Simulation summary

AgCdInSe₃ (010) [No. 8], t_film = 4.3 Å / r²SCAN / IP: 5.66 eV
Ag₂HgSiS₃Se (010) [No. 8], t_film = 11.8 Å / r²SCAN / IP: 6.14 eV
MgSbSe2I [C2/m], (010) surface, 4.0 Å film / GGA-PBEsol / IP: 6.00 eV
B2S2O9 [C2], sheet, 2 layers / HSE06+D3 / IP: 10.97 eV
potassium permanganate (001) [No. 62], t_film = 7.4 Å / HISS / IP: 9.39 eV
ScBi₂SbTe₆ [No. 6], 2D sheet, layer count 2 / r²SCAN+rVV10 (remark: doubtful) / IP: 5.50 eV
SiSbTe₃ [No. 148], 2D sheet, layer count 4 / optPBE-vdW / IP: 5.00 eV
fergusonite lutetium niobate (010), t_film = 5.4 Å / GGA-PBEsol / IP: 7.17 eV
YHBrI [No. 164], 2D sheet, layer count 2 / HSE06+D3 / IP: 6.81 eV
Hg2Zn3Se5 [Imm2], (100) surface, 4.1 Å film / GGA-PBEsol / IP: 5.58 eV
2H-tungsten ditelluride, 2D sheet, layer count 4 / r²SCAN+rVV10 / IP: 4.82 eV
ordered WS₁.₅Te₀.₅ [No. 12], 2D sheet, layer count 2 / r²SCAN+D3(BJ) / IP: 4.40 eV